Simulation summary

TaPd3 (Pmmn), (100) surface, 9.1 Å film by rMS-RPBEl -> vacuum work function 4.64 eV
(110) Y2CuO4 surface (Cmce), 12.3 Å film by HSE06 -> computed band gap 0.00 eV
Y5SiSe5 (P-1), neutral point defect V_Y (site 3 of 3), 33-atom cell, from the pure elements by LDA (remark: doubtful: it includes the strain energy of another functional's geometry) -> ΔEf 4.70 eV
Ru2RhAl3 (P-3m1), neutral point defect V_Rh, 36-atom cell by HSE06 -> DOS near EF (about ±0.4 eV) 0.281 states/eV per atom
SrAgAl6 (P4/mmm), point defect Zn_Ag, 1 in 4 by mBEEF (remark: doubtful: it includes the strain energy of another functional's geometry) -> ΔE_sub 0.47 eV
SnTeS4 (Pmn2_1), 2D form, 2 layers by HISS (remark: doubtful) -> CBM effective mass 0.41 mₑ
NaBa3Ru2O9 (P63/mmc), Mn substituting for Ru, 1 in 4 by r2SCAN+rVV10 (remark: not the ground state; doubtful: it includes the strain energy of another functional's geometry) -> ΔE_sub -1.79 eV
TaFePt14 (P4/mmm), neutral Pt vacancy (site 1 of 5), 32-atom cell by vdW-DF2 -> DOS near EF (about ±0.4 eV) 1.058 states/eV per atom, spin polarisation near the Fermi level -7.26 %, total spin magnetic moment of the cell 8.768 Bohr magnetons, maximum local spin moment 3.132 Bohr magnetons
Au4In3Sn3Sb2 (Cm) by PBEsol -> DOS near EF (about ±0.4 eV) 0.405 states/eV per atom
CrBr2 (chromium(II) bromide) (P4_2/mnm) by GW (G₀W₀@r2SCAN) -> computed band gap 2.54 eV
Sc3GaAl4N8 (Cm), neutral point defect Cu_i, 32-atom cell, from the pure elements by optB88-vdW (remark: doubtful: it includes the strain energy of another functional's geometry) -> ΔEf 5.32 eV
ordered Cs0.2Rb0.8I (R-3m) by SG4 -> CBM effective mass 0.35 mₑ